Li2Cs2GeO4 in P-1 | r2SCAN | theoretical density 4.59 g/cm^3 | E_compound − E_competing phases -23 meV per atom | cohesive energy per atom 4.17 eV/atom
AgPr4Te3 in Cmmm | r2SCAN+rVV10 | theoretical density 6.87 g/cm^3 | E_compound − E_competing phases 24 meV per atom | DOS at the Fermi level 0.79 per eV per atom